Simulation summary

formula	case	functional	remark	result
HCl-covered Si(110):H (one H atop each top-layer Si atom, 3.2 adsorbed HCl per nm²)	reaction HCl(g) → HCl(surface, split or whole), A = 1.25 nm² per surface cell	HSE06//r²SCAN+rVV10	r2SCAN+rVV10 missed its lab check on metals; a rebuilt layer, which a real surface needn't reach	mean ΔE_rxn from zero up to this coverage -0.53 eV; mean energy change of the reaction on going from 2.4 nm⁻² to this coverage -0.55 eV
β-phase Si₃N₄(101̄0) with 4.5 nm⁻² NH₂ and 4.5 nm⁻² NH, with 0.8 nm⁻² NH₂ exchanged for Br	reaction NH2(surface) + 1/2 Br2(g) → Br(surface) + 1/2 N2(g) + H2(g), A = 1.32 nm² per surface cell	r²SCAN+rVV10	not checked against measurements	mean ΔE_rxn from zero up to this coverage 0.23 eV
Ge(111), with one H on each top Ge atom, after adsorbing 1.6 H per nm²	reaction H(g) → H(surface), 1.25 nm² cell	r²SCAN+rVV10	this method missed its lab check on metals; a rebuilt layer, which a real surface needn't reach	mean ΔE_rxn from zero up to this coverage -1.94 eV
4H-SiC(112̄0) with 0.9 HBr nm⁻² adsorbed on the initially clean surface	reaction HBr(g) → HBr(surface, split or whole), A = 1.07 nm² per surface cell	HSE06//r²SCAN+rVV10	r2SCAN+rVV10 missed its lab check on metals	mean ΔE_rxn from zero up to this coverage -3.17 eV